At the DFT-r2SCAN level, SbTeSe [C2/m] shows a ΔH$_{f}$ of -0.15 eV per atom.
At the DFT-r2SCAN level, copper magnesium platinum antimonide (CuMgPtSb) [F-43m, #216] shows a ΔH$_{f}$ of -0.27 eV per atom.
According to BEEF-vdW, calcium zinc germanide (CaZnGe) [P6$_{3}$/mmc, #194] has a ΔH$_{f}$ of -0.52 eV per atom.
At the RPA@PBEsol level, intermetallic TiCo$_{2}$Ni [P4/mmm, #123] (remark: doubtful: it includes the strain energy of another functional's geometry) shows a ΔH$_{f}$ of -0.27 eV per atom.
At the r2SCAN+rVV10 level, half-Heusler BiHfRh shows a ΔH$_{f}$ of -0.74 eV per atom.
According to DFT (LDA), Sc5YN6 [P-3m1] (remark: doubtful: it includes the strain energy of another functional's geometry) has a ΔH$_{f}$ of -2.26 eV per atom.
At the DFT-r2SCAN level, Cl$_{6}$HgKNaPb [R3, #146] shows a ΔH$_{f}$ of -1.50 eV per atom.
According to DFT-r2SCAN, intermetallic MnMo$_{2}$Al$_{3}$ [Cmmm, #65] (remark: not the ground state) has a ΔH$_{f}$ of -0.15 eV per atom.